La4AgZn2Al (space group R-3m), Sn substituting for Al, 1 in 4 by r²SCAN+D3(BJ)-ATM+SOC => N(E) within ~0.4 eV of EF 0.914 states/eV per atom